Sn2S3Se (P3m1), neutral S vacancy (site 5 of 6), 36-atom cell, from the pure elements; PBE+D3(BJ); energy of formation 1.46 eV
CHfNZr (R3m, no. 160), neutral V_{Zr} center, 28-atom supercell, referenced to the pure elements; PW91 (remark: doubtful: it includes the strain energy of another functional's geometry); energy of formation 5.01 eV
CGeSi2 (P-4m2, no. 115), neutral V_{C} center, 32-atom supercell, referenced to the pure elements; DFT-PBE (remark: doubtful: it includes the strain energy of another functional's geometry); energy of formation 0.27 eV
BCNb4P2 (P-3m1, no. 164), neutral C_{P} center, 32-atom supercell, referenced to the pure elements; PET-OMAD-S (machine-learned potential); energy of formation 2.43 eV
MoN2Nb (P-6m2, no. 187), neutral Nb_{Mo} center, 36-atom supercell, referenced to the pure elements; PET-OMat-S (machine-learned potential); energy of formation -2.01 eV
MgO4SiZn (I2_12_12_1, no. 24), neutral V_{Zn} center, 28-atom supercell, referenced to the pure elements; SevenNet-l3i5 (machine-learned potential); energy of formation 6.30 eV
BN (Cmc2_1, no. 36), neutral V_{N} center, 32-atom supercell at +1% equibiaxial strain parallel to (11-20), N-rich growth conditions; PET-OMat-S (machine-learned potential); energy of formation 5.63 eV
AlNTi2 MAX phase, neutral V_{N} center, 32-atom supercell, referenced to the pure elements; DFT-PBEsol; energy of formation 4.96 eV
AsBaCeNaO6 (F-43m, no. 216), neutral Na_{Ce} center, 40-atom supercell, referenced to the pure elements; DFT-PBE (remark: doubtful: it includes the strain energy of another functional's geometry); energy of formation 9.13 eV
CuPt-ordered Ga2AsSb (R3m), neutral As vacancy, 28-atom cell, from the pure elements; MACE-MPA-0 (machine-learned potential); energy of formation 1.98 eV
Ti4PdPt3Ge4 (P-43m), neutral Pt vacancy, 24-atom cell, from the pure elements; vdW-DF-C09 (remark: doubtful: it includes the strain energy of another functional's geometry); energy of formation 3.07 eV
antifluorite Na2S (Fm-3m, no. 225), neutral S_{i} center, 48-atom host supercell, Na-rich regime; PET-OMat-S (machine-learned potential); energy of formation 4.05 eV
O8Si3Sn (Immm, no. 71), neutral V_{Si} center (6-fold site), 36-atom supercell, referenced to the pure elements; MACE-MPA-0 (machine-learned potential); energy of formation 12.96 eV
Zn2TiO4 (P4322), neutral Zn vacancy (6-fold site), 28-atom cell, from the pure elements; DFT-PBEsol; energy of formation 5.16 eV
NiO (R-3m, no. 166), neutral V_{Ni} center, 28-atom host supercell, Ni-rich regime; DFT-PBE (remark: doubtful); energy of formation 0.26 eV
AlN4Sc3 (C2/m, no. 12), neutral V_{N} center (next to 2 Al and 4 Sc), 32-atom supercell, referenced to the pure elements; r2SCAN+D3(BJ) (remark: doubtful: it includes the strain energy of another functional's geometry); energy of formation 3.99 eV